{"compound": "aminated m-HfO₂(001) surface with bridging NH₂ and bridging OH coverages of 3.8 and 3.8 nm⁻², respectively", "system": "reacted CoCp(CO)2 (turned into C7H7CoNO2 (with NH2 from the slab, on Hf)), surface coverage 0.95 nm⁻²", "method": "r²SCAN on r²SCAN+rVV10 geometries", "remark": "the surface is metastable, as it has a lower form; other products may be lower", "vacuum level (VL) shift due to the adsorbate, referenced to the adsorbate-free surface [eV]": -0.01}
{"compound": "clean GaN(101̄0) slab", "system": "reacted HCl (split into Cl (on Ga) and H (on N)), surface coverage 1.01 nm⁻²", "method": "r²SCAN on r²SCAN+rVV10 geometries", "remark": "other products may be lower", "vacuum level (VL) shift due to the adsorbate, referenced to the adsorbate-free surface [eV]": 0.46}
{"compound": "OH/H-terminated Si₀.₅Ge₀.₅(100) (OH on Si and H on Ge of each dimer, alternating sides along the row)", "system": "reacted ZrCp(NMe2)3 (turned into C11H24N3Zr (with H from the slab, on O)), surface coverage 0.82 nm⁻²", "method": "r²SCAN on r²SCAN+rVV10 geometries", "remark": "one random arrangement of the alloy; other products may be lower", "vacuum level (VL) shift due to the adsorbate, referenced to the adsorbate-free surface [eV]": -0.46}
{"compound": "Ge(100)-(2×1), with one OH and one H on each dimer, and every OH on the same side of the row", "system": "reacted C2H4 (inserted into a surface Ge-Ge bond), coverage 0.78 per nm²", "method": "r²SCAN on r²SCAN+rVV10 geometries", "remark": "other products may be lower", "vacuum level (VL) shift due to the adsorbate, referenced to the adsorbate-free surface [eV]": -0.27}
{"compound": "(111) facet of Y₂O₃ in the bixbyite structure, hydroxylated to 3.1 bridging OH per nm²", "system": "reacted acetylacetone (enol) (split into C5H7O2 (on Y) and H (on O)), surface coverage 0.52 nm⁻²", "method": "r²SCAN on r²SCAN+rVV10 geometries", "remark": "other products may be lower", "vacuum level (VL) shift due to the adsorbate, referenced to the adsorbate-free surface [eV]": -0.10}
{"compound": "OCH₃-functionalized α-cristobalite SiO₂(101) (4.9 groups/nm²)", "system": "reacted H2O (split into CH4O (with CH3 from the slab, with no bond to the surface) and H (on O)), surface coverage 0.61 nm⁻²", "method": "r²SCAN on r²SCAN+rVV10 geometries", "remark": "other products may be lower", "vacuum level (VL) shift due to the adsorbate, referenced to the adsorbate-free surface [eV]": 0.09}
{"compound": "hydroxylated monoclinic ZrO₂(1̄11) surface (4.5 bridging OH/nm²)", "system": "intact adsorbed Zr(NEtMe)4, surface coverage 0.75 nm⁻²", "method": "r²SCAN on r²SCAN+rVV10 geometries", "remark": "a bond of the surface opens", "vacuum level (VL) shift due to the adsorbate, referenced to the adsorbate-free surface [eV]": -0.40}
{"compound": "bare AlN(10-10)", "system": "reacted AsH3 (split into AsH2 (on Al) and H (on N)), coverage 1.08 per nm²", "method": "r²SCAN on r²SCAN+rVV10 geometries", "remark": "other products may be lower", "vacuum level (VL) shift due to the adsorbate, referenced to the adsorbate-free surface [eV]": -0.14}
{"compound": "fluorinated wurtzite ZnO(101̄0) (F coverage 11.9 nm⁻²)", "system": "reacted HF (split into F (on Zn) and H (on O)), surface coverage 0.75 nm⁻²", "method": "r²SCAN on r²SCAN+rVV10 geometries", "remark": "the surface is metastable, as it has a lower form; other products may be lower", "vacuum level (VL) shift due to the adsorbate, referenced to the adsorbate-free surface [eV]": -0.24}
{"compound": "Si(100)-(2×1) with every dimer capped by one OH and one H, the OH groups aligned on one side of the row", "system": "reacted SiCl2 (turned into Cl2HOSi (with OH from the slab, on Si)), surface coverage 0.85 nm⁻²", "method": "r²SCAN on r²SCAN+rVV10 geometries", "remark": "the surface is metastable, as it has a lower form; other products may be lower", "vacuum level (VL) shift due to the adsorbate, referenced to the adsorbate-free surface [eV]": 0.49}
{"compound": "clean GaAs(110) slab", "system": "intact adsorbed BCl3, surface coverage 0.74 nm⁻²", "method": "r²SCAN on r²SCAN+rVV10 geometries", "vacuum level (VL) shift due to the adsorbate, referenced to the adsorbate-free surface [eV]": 0.36}
{"compound": "β-Si3N4(10-10) with 4.5 NH2 and 4.5 NH per nm²", "system": "intact adsorbed AlMe2Cl, coverage 0.76 per nm²", "method": "r²SCAN on r²SCAN+rVV10 geometries", "vacuum level (VL) shift due to the adsorbate, referenced to the adsorbate-free surface [eV]": 0.57}
{"compound": "clean α-Al₂O₃(0001) slab", "system": "intact adsorbed CH3F, surface coverage 0.73 nm⁻²", "method": "r²SCAN on r²SCAN+rVV10 geometries", "vacuum level (VL) shift due to the adsorbate, referenced to the adsorbate-free surface [eV]": -0.51}
{"compound": "hydroxyl-covered anatase TiO₂(001) with a terminal OH density of 4.7 × 10¹⁴ cm⁻²", "system": "adsorbed product of the step O-TiCl3* + H2O → O-TiCl2(OH)* + HCl (earlier: TiCl4 binds at O-H and loses Cl as HCl), surface coverage 0.78 nm⁻²", "method": "r²SCAN on r²SCAN+rVV10 geometries", "remark": "the real surface's full reconstruction is left out; the product may have lower forms", "vacuum level (VL) shift due to the adsorbate, referenced to the adsorbate-free surface [eV]": 0.02}
{"compound": "fully hydrogen-passivated diamond(111) surface, one H on every top C", "system": "adsorbed product of the step C-H* + SiMe3(NMe2) → C-SiMe3* + HNMe2, surface coverage 1.14 nm⁻²", "method": "r²SCAN on r²SCAN+rVV10 geometries", "remark": "the product may have lower forms", "vacuum level (VL) shift due to the adsorbate, referenced to the adsorbate-free surface [eV]": 0.00}
{"compound": "bare (111) surface of cubic bixbyite In₂O₃", "system": "reacted BCl3 (split into BCl2 (on O) and Cl (on In)), surface coverage 0.56 nm⁻²", "method": "r²SCAN on r²SCAN+rVV10 geometries", "remark": "other products may be lower", "vacuum level (VL) shift due to the adsorbate, referenced to the adsorbate-free surface [eV]": 0.28}
{"compound": "adsorbate-free 4H-SiC(112̄0) surface", "system": "adsorbed atomic O, surface coverage 0.93 nm⁻²", "method": "r²SCAN on r²SCAN+rVV10 geometries", "remark": "a bond of the surface opens", "vacuum level (VL) shift due to the adsorbate, referenced to the adsorbate-free surface [eV]": 0.01}
{"compound": "bare β-Ga₂O₃ (010) surface", "system": "reacted SiH2Cl2 (split into SiH2 (on O) and 2 × Cl (on Ga)), surface coverage 0.73 nm⁻²", "method": "r²SCAN on r²SCAN+rVV10 geometries", "remark": "the surface is metastable, as it has a lower form; other products may be lower", "vacuum level (VL) shift due to the adsorbate, referenced to the adsorbate-free surface [eV]": -0.01}
{"compound": "bare zinc-blende ZnS(110)", "system": "intact adsorbed acetylacetone (enol), surface coverage 0.82 nm⁻²", "method": "r²SCAN on r²SCAN+rVV10 geometries", "vacuum level (VL) shift due to the adsorbate, referenced to the adsorbate-free surface [eV]": -1.42}
{"compound": "clean InP(110) slab", "system": "adsorbed product of the step TiCl4 → TiCl3* + Cl*, surface coverage 0.68 nm⁻²", "method": "r²SCAN on r²SCAN+rVV10 geometries", "remark": "the product may have lower forms", "vacuum level (VL) shift due to the adsorbate, referenced to the adsorbate-free surface [eV]": 0.27}